Calculated properties

Crystal & Symmetry & Theory & Remark & Enthalpy of mixing ΔH_mix from the Immm end members Y2ScN3 and Y2AlN3 [meV/atom] \\
\hline
monoclinic ordered Y2Sc0.5Al0.5N3 & #12 & PBE0+SOC & doubtful: the cell and its end members may not have kept one structure & 16.76 \\